DFT results

a calculation of effective masses (r2SCAN on HSE06's structure, without spin-orbit coupling) predicts that SnCdSrO4 in P2/m, no. 10 has a mean hole mass of 3.12 mₑ, a density-of-states mass of the electrons of 0.30 mₑ, an electron mass in the lightest direction of 0.28 mₑ, an electron mass in the heaviest direction of 0.33 mₑ, an electrons' distance to the next band at their edge of 2.19 eV and a density-of-states mass of the holes of 5.03 mₑ. r2SCAN+rVV10, averaged at 300 K predicts that Mg2CuI5 in Cmcm, no. 63 has a mean hole mass of 1.61 mₑ. a calculation of effective masses (r2SCAN on HSE06's structure, without spin-orbit coupling) predicts that Sc2CdS4 in Fd-3m, no. 227 has a mean hole mass of 0.89 mₑ, a density-of-states mass of the electrons of 0.31 mₑ, an electron mass in the lightest direction of 0.33 mₑ, an electron mass in the heaviest direction of 0.33 mₑ, an electrons' distance to the next band at their edge of 0.69 eV and a density-of-states mass of the holes of 2.32 mₑ. r2SCAN+rVV10, averaged at 300 K predicts that Rb2PbHgBr6 in Fm-3m has a mean hole mass of 0.44 mₑ. a calculation of effective masses (r2SCAN on HSE06's structure, without spin-orbit coupling) predicts that monoclinic BaBiO3 in C2/m has a mean hole mass of 0.69 mₑ, a density-of-states mass of the electrons of 0.32 mₑ, an electron mass in the lightest direction of 0.18 mₑ, an electron mass in the heaviest direction of 0.37 mₑ, an electrons' distance to the next band at their edge of 4.27 eV and a density-of-states mass of the holes of 3.76 mₑ. r2SCAN+rVV10, averaged at 300 K predicts that GaZn2AgTe4 in P-42m, no. 111 has a mean hole mass of 0.47 mₑ. a calculation of effective masses (r2SCAN on HSE06's structure, without spin-orbit coupling) gives strontium metaantimonate in C2/m, no. 12 a mean hole mass of 3.92 mₑ, a density-of-states mass of the electrons of 0.43 mₑ, an electron mass in the lightest direction of 0.37 mₑ, an electron mass in the heaviest direction of 0.55 mₑ, an electrons' distance to the next band at their edge of 2.62 eV and a density-of-states mass of the holes of 8.13 mₑ. r2SCAN+rVV10, averaged at 300 K predicts that Cr2NiS4 in C2/m, no. 12 has a mean hole mass of 1.26 mₑ. r2SCAN+rVV10, averaged at 300 K gives tetragonal BiLaOS2 a mean hole mass of 0.24 mₑ. r2SCAN+rVV10, averaged at 300 K predicts that mercury(II) bromide iodide in Pmmn, no. 59 has a mean hole mass of 0.94 mₑ. r2SCAN+rVV10, averaged at 300 K gives Al2MgTe2S2 in R-3m, no. 166 a mean hole mass of 0.87 mₑ. r2SCAN, averaged at 300 K predicts that Zr2N2S in P6_3/mmc, no. 194 has a mean hole mass of 0.51 mₑ. a calculation of effective masses (r2SCAN on HSE06+D3's structure, without spin-orbit coupling) gives La3GeI5 in P2_1/m, no. 11 a mean hole mass of 0.55 mₑ, a density-of-states mass of the electrons of 0.93 mₑ, an electron mass in the lightest direction of 0.16 mₑ, an electron mass in the heaviest direction of 20.01 mₑ, an electrons' distance to the next band at their edge of 0.45 eV and a density-of-states mass of the holes of 2.31 mₑ. r2SCAN, averaged at 300 K predicts that Sr2ZnTeO6 in C2/m has a mean hole mass of 1.88 mₑ. Measurements on InSe (R3m) find a hole mass of 0.73 m_e (γ, in the basal plane, photoluminescence). r2SCAN+rVV10, averaged at 300 K predicts that 3R-indium monoselenide has a mean hole mass of 0.30 mₑ. r2SCAN+rVV10, averaged at 300 K predicts that AuCuNa4As2 in Pmma, no. 51 has a mean hole mass of 0.15 mₑ. r2SCAN+rVV10, averaged at 300 K gives ScCuCs2I6 in Fm-3m, no. 225 a mean hole mass of 0.97 mₑ. PBEsol, averaged at 300 K predicts that germanium(IV) nitride in I-43d, no. 220 has a mean hole mass of 1.84 mₑ. r2SCAN, averaged at 300 K predicts that HfHgTl2Se4 in C2/c, no. 15 has a mean hole mass of 0.31 mₑ. r2SCAN, averaged at 300 K gives Hg3GeSeS4 in P1 a mean hole mass of 0.97 mₑ. r2SCAN, averaged at 300 K predicts that As2Te2Se in R-3m, no. 166 has a mean hole mass of 0.28 mₑ. a calculation of effective masses (r2SCAN on HSE06+D3's structure, without spin-orbit coupling) predicts that mercury gallium selenide in C2/m, no. 12 has a mean hole mass of 0.49 mₑ, a density-of-states mass of the electrons of 0.13 mₑ, an electron mass in the lightest direction of 0.10 mₑ, an electron mass in the heaviest direction of 0.26 mₑ, an electrons' distance to the next band at their edge of 0.13 eV and a density-of-states mass of the holes of 1.91 mₑ. r2SCAN, averaged at 300 K predicts that LuScB2O6 in P2_1/c, no. 14 has a mean hole mass of 1.92 mₑ. Experiment gives TlBr (cubic, Pm-3m) a hole mass of 0.7 m_e (polaron). r2SCAN+rVV10, averaged at 300 K predicts that rock-salt TlBr in Fm-3m has a mean hole mass of 0.42 mₑ. r2SCAN+rVV10, averaged at 300 K gives RhI3 in P-1 a mean hole mass of 4.10 mₑ. r2SCAN, averaged at 300 K gives GaZnLuO4 in P2/m, no. 10 a mean hole mass of 2.45 mₑ. r2SCAN, averaged at 300 K gives LaYO2Te in Cmcm a mean hole mass of 0.54 mₑ. r2SCAN+D4, averaged at 300 K gives monoclinic silver(I) carbonate a mean hole mass of 1.23 mₑ. r2SCAN, averaged at 300 K gives CaBiS2I in C2/m a mean hole mass of 1.36 mₑ. r2SCAN+rVV10, averaged at 300 K predicts that Sn2RbIBr4 in I4/mcm, no. 140 has a mean hole mass of 1.41 mₑ. r2SCAN, averaged at 300 K predicts that Mn3Sb2 in P4_2/nmc, no. 137 has a mean hole mass of 1.05 mₑ. r2SCAN, averaged at 300 K predicts that BPSe4 in I222 has a mean hole mass of 1.24 mₑ.